With scalar-relativistic r2SCAN, we obtain for the isolated neutral Sr–Hf diatomic system (lowest-energy spin-unrestricted solution found) an expectation value of the S² operator with the atoms 0.8 Å apart of 2.01, an expectation value of the S² operator with the atoms 0.9 Å apart of 2.01, an expectation value of the S² operator with the atoms 1 Å apart of 0.00, an expectation value of the S² operator with the atoms 1.1 Å apart of 0.00, an expectation value of the S² operator with the atoms 1.2 Å apart of 2.01 and an expectation value of the S² operator with the atoms 1.3 Å apart of 6.01.
Calculations on Sc-doped InGaZnO₄ (R3m, 25% of Zn sites substituted, 3.1×10²¹ cm⁻³) (gallium and zinc occupying different crystal layers, neutral dopant superlattice, r2SCAN cell parameters of the undoped host, SOC excluded) with DFT-r2SCAN (remark: the same calculation in HSE06 missed its lab check) yield a conductivity effective mass along c (pristine host, rigid-band model, same electron density) of 1.01 m_0 and a basal-plane (⊥ c) electron conductivity mass of the pristine host under equivalent rigid-band n-type doping of 0.561 m_0.
Calculations on a C atom (in C3H9Si; bonded to 3 H and Si; one of 3 alike) of reacted SiHMe3 (split into C3H9FSi (with F from the slab, with no bond to the surface) and H (on Si)) on Si(100)-(2×1), with one F on each dimer atom (coverage 0.85 per nm²) with r2SCAN on r2SCAN+rVV10 geometries (remark: other products may be lower) yield a ground-state q_Bader(C) of -0.73 e, a C Bader charge (core-hole state, incl. hole charge) of -1.40 e, a screening electrons gained by the adsorbate with the core hole (Bader count, which overstates charge transfer) of 0.06 and a max–min spread in initial-state C 1s chemical shifts among like atoms of 0.17 eV.
With r2SCAN ΔSCF on r2SCAN+rVV10 geometries, we obtain for an O atom (in C5H7O2; bonded to C, and to Si of the surface; accepting an H bond from N; one of 2 alike) of reacted acetylacetone (enol) (split into C5H7O2 (on N and Si) and H (on N)) on bare β-Si3N4(0001) (coverage 0.67 per nm²) (remark: not checked against measurements; the surface is metastable, as it has a lower form; other products may be lower) a shift in oxygen 1s binding energy from that of oxygen bonded to carbon in acetylacetone vapor of -0.03 eV, an initial-state part of the O 1s shift (relative to O bonded to C in gaseous Hacac) of 1.14 eV and a final-state (screening) part of the O 1s shift (relative to O bonded to C in gaseous Hacac) of -1.17 eV.
Calculations on P on O's site in alpha-quartz SiO2 in P3221 (net spin 1 μB at charge 0 and 0 μB at charge -1) with DFT-r2SCAN yield a configuration coordinate displacement ΔQ for the 0/-1 transition of 1.78 amu^½ Å and a largest atom displacement on changing charge state, 0/-1 of 0.14 Å.
With LAK on r2SCAN geometries, we obtain for an O atom (bonded to 1 In and 2 Zn; 3.83 Å from the defect) at an O vacancy holding two H (charge +2; as one H on metal and a hydroxyl; the missing O was bonded to 2 In and 1 Zn; nearest metals Zn at 1.9 Å, In at 2.0 Å, In at 2.3 Å, In at 3.2 Å and In at 3.4 Å) in amorphous In-Zn-O with In:Zn = 1:1 (remark: such values missed their lab check; a learned potential made the glass) a nuclear quadrupole coupling constant C_Q of ¹⁷O of 2.98 MHz.
With B2GP-PLYP-D3(BJ)//ωB97X-D3(BJ), we obtain for the gas-phase dissociative electron attachment e⁻ + PMe2(OSiMe3) → PMe2⁻ + OSiMe3 (remark: not checked against measurements) a thermodynamic threshold energy at 0 K of 3.81 eV.
With optB88-vdW//rev-vdW-DF2, we obtain for SiOC(CH3)(CHC(CH3)(O)) adsorbed on Co(0001) (remark: the same calculation in rev-vdW-DF2 missed its lab check; some starts fell apart, so it may be short-lived) a ΔE_form (ref. CH₄(g), H₂O(g), SiH₄(g), H₂(g)) of 3.31 eV.
Calculations on an O atom (bonded to 4 Hf at 2.06 to 2.44 Å; 4.2 Å from the defect's centre; 4.0 Å into the amorphous HfO2 from the interface) at an O vacancy (charge +2; 6.1 Å into the amorphous HfO2 from the interface) in a stack of monolayer MoS₂ capped with amorphous HfO₂ with HSE06 ΔSCF on HSE06+D3(BJ) geometries (remark: atoms' shifts narrowly missed their lab check; one small model of the interface; includes a wider rearrangement of the stack) yield an O 1s CLS vs. mean BE inside defect-free a-HfO₂ of 0.67 eV.
With r2SCAN+rVV10, we obtain for the reaction H* + H* → H2(g) (recombinative desorption) at the two atoms of one dimer (Ge-H and Ge-H) on otherwise clean Ge₀.₈₇₅Sn₀.₁₂₅(001)-(2×1) strained to the Ge lattice constant (−1.9%) (lateral cell area of 2.56 nm²) (remark: this method missed its lab check on barriers; a higher saddle may lie on the way; one random arrangement of the alloy; other bonds change too; the surface rearranged as it relaxed) an activation energy of 1.95 eV and an Eb,rev referenced to the adsorbed products of 0.80 eV.
With r2SCAN on r2SCAN+rVV10 geometries, we obtain for the reaction Si-CH3 + HBr → Si-Br + CH4 of one molecule with one Si-CH3 bond in amorphous hydrogenated silicon carbonitride (a-SiCN:H) containing 39 at.% hydrogen (Si₃₆N₂₂C₂₈H₅₄ model) (for one representative 1.86 Å Si–C bond, attacked Si coordinated by 2 N and 2 C, leaving C by 3 H and 1 Si, at 110°, 111° and 112° to the breaking bond) (remark: the same calculation in r2SCAN+rVV10 missed its lab check on reaction energies; the glass is a bond-switching model) an energy of reaction (referenced to the free gas and pristine glass, with the byproduct desorbed to the gas phase, negative when favorable) of -1.17 eV.
With HSE06-D3(BJ)//r2SCAN+rVV10, we obtain for an inhibitor layer of (dimethylamino)trimethylsilane (bound by SiMe3(NMe2) + H* → SiC3H9* + C2H7N) on hydroxylated ZrO₂(-111) in the monoclinic phase, with 4.5 bridging OH/nm² (slab cell with a surface area of 1.33 nm²) (remark: r2SCAN+rVV10 missed its lab check on layers' densities and losses) a maximum coverage before sites run out or added molecules gain over 0.5 eV less than the first of 3.0 molecules per nm².
With DFT-HSE06, we obtain for orthorhombic Pca2_1 ZrO₂:Sc (6.25% of cation sites) with compensating vacancies on 1.56% and additional uncompensated vacancies on 3.12% of the O sites (fully relaxed, single Zr₃₀Sc₂O₆₁ SQS) (remark: not checked against measurements) a polycrystalline bulk modulus in the Hill approximation of 200 GPa and a Hill shear modulus, GH of 97 GPa.
Calculations on chemical (antisite) disorder in trigonal Pd₂Al₃ in #164 (long-range order parameter S = 0.00, with 1 fully ordered and 0 fully disordered) with r2SCAN on PBEsol geometries (remark: the lattice partly rebuilt itself on relaxing; a cell changed shape, which a film might not allow; not fully relaxed) yield an approximate relative contribution of aluminum to the PDOS at EF of 25 % and an approximate relative contribution of palladium to the PDOS at EF of 75 %.
Calculations on an O atom (bonded to 3 In; 3.30 Å from the defect) at an O vacancy (charge 0; the missing O was bonded to 3 In and 1 Zn; nearest metals Zn at 1.6 Å, In at 1.6 Å, In at 2.3 Å, In at 2.5 Å and Ga at 3.6 Å) in amorphous InGaZnO4 with DFT-r2SCAN (remark: such values missed their lab check; a learned potential made the glass) yield a nuclear quadrupole coupling constant C_Q of ¹⁷O of 4.82 MHz and an electric field gradient asymmetry parameter of 0.46.
Calculations on the reaction SnCl4* → Sn vacancy + SnCl4(g) at a top Sn atom (originally bonded to 6 F) on SnF₄ (001) (A = 1.65 nm² per surface cell) with r2SCAN+rVV10 (remark: not checked against measurements; a state may be metastable) yield a ΔE_des of the etch product of 2.08 eV.
With RPBE, we obtain for a germanium substitutional in Cu (remark: the same calculation in PBEsol missed its lab check) a principal value of the isotropic elastic dipole tensor, P (positive = expansive) of 2.9 eV.
Calculations on the gas-phase dissociative ionization e⁻ + YF3 → YF2 + F⁺ + 2 e⁻ with r2SCAN-D4//ωB97X-D3(BJ) (remark: not checked against measurements) yield a thermodynamic threshold energy at 0 K of 24.16 eV.
Calculations on the reaction O-H* + RuCpEt(CO)2 → O-Ru(C5H5)(CO)2* + C2H6 (RuCpEt(CO)2 = dicarbonyl(cyclopentadienyl)(ethyl)ruthenium) on Cu native-oxide surrogate, Cu₂O(100) with 5.6 bridging OH per square nanometer (slab cell with a surface area of 1.43 nm²) with rev-vdW-DF2//r2SCAN+rVV10 (remark: r2SCAN+rVV10 missed its lab check on barriers) yield an activation barrier from the adsorbed state of 1.69 eV and an ETS − E(separated reactants) of 1.04 eV.
Calculations on the isolated neutral Hg–Pb diatomic system (lowest-energy spin-unrestricted solution found) with scalar-relativistic r2SCAN yield a net unpaired electron count at an internuclear distance of 0.45 Å of 0.00, a net unpaired electron count at an internuclear distance of 0.5 Å of 0.00, a net unpaired electron count at an internuclear distance of 0.7 Å of 0.00, a net unpaired electron count at an internuclear distance of 0.8 Å of 0.00, a net unpaired electron count at an internuclear distance of 0.9 Å of 0.00 and a net unpaired electron count at an internuclear distance of 1 Å of 0.00.
With rev-vdW-DF2//r2SCAN+rVV10, we obtain for the removal of one surface atom as Ru(g) on O/Ru(10-10) with 26.2 O atoms nm⁻² adsorbed on the originally clean surface (A = 0.92 nm² per surface cell) (remark: not checked against measurements; a rebuilt layer, which a real surface needn't reach; an upper bound; its electronic state is in doubt; r2SCAN+rVV10's magnetism here may be an artefact) a lowest removal energy found among the sites, with any ligands supplied by the surface of 7.55 eV.
With ωB97M-V//ωB97X-D3(BJ), we obtain for GaF₃⁺ + GaF₃⁻ pair formation from an isolated [GaF₃]2 molecule under electron impact (remark: not checked against measurements) a thermodynamic threshold energy at 0 K of 13.72 eV.
With rev-vdW-DF2//r2SCAN+rVV10, we obtain for the reaction H* + H* → H2(g) (recombinative desorption) at neighbouring atoms of two dimers in one row (Si-H and Si-H) on otherwise bare Si(001)-2×1 with one C atom in the nearest like top site that isn't bonded to the site (lateral cell area of 2.36 nm²) (remark: not checked against measurements; a bare dimer is flat rather than buckled in some state; a state with two lone dangling bonds may have a lower, spin-polarized form) a reaction energy with products at infinite separation of 1.55 eV and a reaction energy to the adsorbed products, before desorption of 1.91 eV.
Calculations on the isolated neutral K–Rb diatomic system (lowest-energy state found, with respect to the isolated atoms) with scalar-relativistic Hartree-Fock (remark: not checked against measurements) yield a potential energy of interaction with the atoms 2 Å apart of 7.098 eV, a potential energy of interaction with the atoms 2.2 Å apart of 4.172 eV, a potential energy of interaction with the atoms 2.4 Å apart of 2.588 eV, a potential energy of interaction with the atoms 2.6 Å apart of 1.705 eV, a potential energy of interaction with the atoms 2.8 Å apart of 1.176 eV and a potential energy of interaction with the atoms 3 Å apart of 0.830 eV.
Calculations on gaseous SiCl3(NHMe) (name: trichloro(methylamino)silane) with binary-encounter-Bethe (BEB) theory on Hartree-Fock orbitals with an ωB97M-V threshold (remark: not checked against measurements) yield a total electron ionization (EI) cross-section maximum of 16.2 Å² and an electron energy at the ionization cross section maximum of 74 eV.
Calculations on Al(Me-amd)(CH₃)₂ on IrAl(110), mixed Al/Ir termination (Me-amd: N,N'-dimethylacetamidinate) with detailed balance with unit sticking on rev-vdW-DF2 (remark: this method missed its lab check on binding energies) yield a log₁₀ of the desorption rate coefficient in s⁻¹ at 200 °C of 1.3, a log₁₀ of the desorption rate coefficient in s⁻¹ at 300 °C of 4.8 and a log₁₀ of the desorption rate coefficient in s⁻¹ at 400 °C of 7.2.
Calculations on the silicon-vacancy pair (Si_{Al}–Va_{Al}) in AlN (energetically preferred configuration in each charge state) with DFT-HSE06 (remark: not checked against measurements) yield a lowest principal value of the force dipole tensor at defect charge q = -2, Fermi level at the top of the valence band (positive when it dilates the crystal) of -13.0 eV, a second-largest principal value of the elastic dipole tensor Pij at q = -2 with the Fermi level at the valence band edge (positive sign for expansion) of 10.3 eV and a maximum eigenvalue of the elastic dipole tensor Pij for q = -2 and EF = E_VBM (positive = expansive) of 13.4 eV.
With rev-vdW-DF2, we obtain for the transition state for diffusion of H into the Rh(100) surface (1.7 H atoms/nm², between its most stable site up to 2.15 Å deep and that 2.15 to 4.3 Å deep) a height of H relative to the top atomic plane of the clean surface of -2.45 Å, a shortest H–Rh distance of 1.67 Å and a Bader charge on H of -0.10 e.
With HSE06 + Boltzmann transport with a constant mean free path, we obtain for LiZrSe2 in P-3m1 (r2SCAN structure) (remark: the same calculation in r2SCAN missed its lab check; the lattice has imaginary phonons at 295 K in one or more functionals; so anisotropic that a polycrystal's value can lie far from the mean) a 1/(e·abs(mean RH)) at 295 K of 2.28 ×10²² cm⁻³ and a carrier Hall mobility normalised to a mean free path of 1 nm at 295 K of 1.52 cm²/(V s).
Calculations on wurtzite AlN alloyed with B at 25% of the cation sites (cell and ions relaxed to zero stress, one Al₃₆B₁₂N₄₈ SQS cell, single ferroelectric domain) with DFT-r2SCAN (remark: the same calculation in r2SCAN+rVV10 missed its lab check) yield a piezoelectric strain constant d33 of 3.5 pm/V, a piezoelectric strain constant d31 of -1.7 pm/V, a piezoelectric strain constant d15 of -0.9 pm/V and a film piezoelectric modulus d33,f under substrate clamping, along c of 2.47 pm/V.
With DFT-HSE06, we obtain for a C atom (bonded to 3 Si at 1.83 to 1.84 Å; 0.0 Å from the defect's centre; 1.0 Å into the 4H-SiC from the interface at the C face (000-1) of 4H-SiC) at a C dangling bond (backed by three Si) (charge 0; spin moment 1 μB; 1.0 Å into the 4H-SiC from the interface at the C face (000-1) of 4H-SiC) in a stack of 4H-SiC with SiO₂ films on its polar faces (model 3) (remark: one small model of the interface) a ground-state IAO charge of C of -0.83 e.
With HSE06+rVV10 on r2SCAN+rVV10 geometries, we obtain for isolated K atom on substrate-free 1T-HfS₂ single layer with a cross-layer S vacancy pair on nearest-neighbour top and bottom sites (remark: not checked against measurements) an energy barrier for passing through the monolayer from the landing site of 2.99 eV.